DFT results

Crystal, Space group, Case, Method, Result
AgCuAl2Te4, I-42m, H interstitial, HSE06, transition level (1+/1−) above E_v 0.45 eV; transition level (1+/1−) below E_c 1.04 eV
ordered In0.5Al0.5Sb, P-4m2, "(112) slab, InAlSb2-terminated, with InAlSb2 beneath, from the bulk band edges", HSE06, E_vac − E_VBM 4.97 eV